{"compound": "monoclinic Ge3SSeTe", "space_group": "Cm", "system": "O(i) (q = 0), 24-atom supercell", "method": "LDA", "calculated E_gap (HOMO-LUMO) [eV]": 0.000}
{"compound": "rhombohedral BaSrTi2O6", "space_group": "R3m", "system": "Fe(Ti) (site 2 of 2), sublattice concentration 1/8", "method": "r2SCAN+rVV10", "calculated E_gap (HOMO-LUMO) [eV]": 0.000}
{"compound": "Hf4SeS3Te4", "system": "2D sheet", "method": "PBE", "calculated E_gap (HOMO-LUMO) [eV]": 0.000}
{"compound": "rhombohedral CdHgSeTe", "space_group": "R3m", "system": "Ga(Hg), sublattice concentration 1/7", "method": "PBE+D3", "calculated E_gap (HOMO-LUMO) [eV]": 0.000}
{"compound": "β-InSe", "space_group": "P63/mmc", "system": "In(Se) (q = 0), 32-atom supercell", "method": "PBE+D3(BJ)", "calculated E_gap (HOMO-LUMO) [eV]": 0.000}
{"compound": "trigonal InAlSbAs", "space_group": "P3m1", "system": "Ge(In) (next to 3 As and 1 Sb), sublattice concentration 1/9", "method": "LDA", "calculated E_gap (HOMO-LUMO) [eV]": 0.000}
{"compound": "monoclinic Pb3Sn2S5", "space_group": "C2/m", "method": "PBEsol", "calculated E_gap (HOMO-LUMO) [eV]": 0.022}
{"compound": "Al4PAs3", "space_group": "R3m", "system": "Ga substituting for Al (site 1 of 4), under +3% of biaxial strain in the (0001) plane ({111} on the underlying cubic axes), 1 in 16", "method": "PBE0@PBE", "calculated E_gap (HOMO-LUMO) [eV]": 2.448}
{"compound": "Ga4Al4P7As", "space_group": "P3m1", "system": "neutral P vacancy (site 3 of 7), 48-atom cell", "method": "PBEsol", "calculated E_gap (HOMO-LUMO) [eV]": 0.000}
{"compound": "orthorhombic TiSiO4", "space_group": "Cmmm", "system": "Nb(Ti), sublattice concentration 1/4", "method": "PBE0", "calculated E_gap (HOMO-LUMO) [eV]": 0.000}
{"compound": "monoclinic BaSrGa4Te8", "space_group": "C2", "method": "PBEsol", "calculated E_gap (HOMO-LUMO) [eV]": 0.149}
{"compound": "W4Se5Te3", "space_group": "Pm", "system": "Fe substituting for W (site 2 of 4), 1 in 8", "method": "r2SCAN+rVV10", "calculated E_gap (HOMO-LUMO) [eV]": 0.060}
{"compound": "monoclinic Sn4GeSi7", "space_group": "Pm", "system": "V(Si) (q = 0) (site 5 of 7), 24-atom supercell", "method": "AM05", "calculated E_gap (HOMO-LUMO) [eV]": 0.000}
{"compound": "trigonal Sn3Ge5", "space_group": "P3m1", "method": "PBE", "calculated E_gap (HOMO-LUMO) [eV]": 0.000}
{"compound": "trigonal Ge", "space_group": "P-3m1", "system": "(0001) biaxial strain, ε∥ = +1.5%", "method": "PBEsol", "calculated E_gap (HOMO-LUMO) [eV]": 0.000}
{"compound": "trigonal InAlN2", "space_group": "P3m1", "system": "Pb(In) (site 3 of 3), sublattice concentration 1/9", "method": "r2SCAN", "calculated E_gap (HOMO-LUMO) [eV]": 0.000}
{"compound": "Bi3Te2S", "space_group": "P-3m1", "system": "B substituting for S, 25% B", "method": "revPBE+D3(BJ)", "calculated E_gap (HOMO-LUMO) [eV]": 0.000}
{"compound": "monoclinic InAlPAs", "space_group": "Pm", "system": "In(As) (q = 0) (site 2 of 3), 24-atom supercell", "method": "PBE", "calculated E_gap (HOMO-LUMO) [eV]": 0.000}
{"compound": "monoclinic InGa4Sb5", "space_group": "Cm", "method": "LDA", "calculated E_gap (HOMO-LUMO) [eV]": 0.000}
{"compound": "trigonal In3GaSe3S", "space_group": "P3m1", "system": "Ga(S) (q = 0), 32-atom supercell", "method": "r2SCAN", "remark": "doubtful: the moment doesn't fit the electron count, so bands are partly filled on this k-mesh", "calculated E_gap (HOMO-LUMO) [eV]": 0.000}
{"compound": "rhombohedral GaBP2", "space_group": "R3m", "system": "Cd(Ga), sublattice concentration 1/7", "method": "LDA", "calculated E_gap (HOMO-LUMO) [eV]": 0.000}
{"compound": "monoclinic In3AlSb2As2", "space_group": "C2", "system": "Si(Sb), doped with 12.5% silicon", "method": "PBEsol", "calculated E_gap (HOMO-LUMO) [eV]": 0.000}
{"compound": "Ge3Sc2Se3Te3", "space_group": "P-1", "method": "LAK", "calculated E_gap (HOMO-LUMO) [eV]": 0.000}
{"compound": "trigonal BiTe", "space_group": "P-3m1", "system": "S(Te) (site 2 of 3), sublattice concentration 1/18", "method": "PBE+D3(BJ)", "calculated E_gap (HOMO-LUMO) [eV]": 0.077}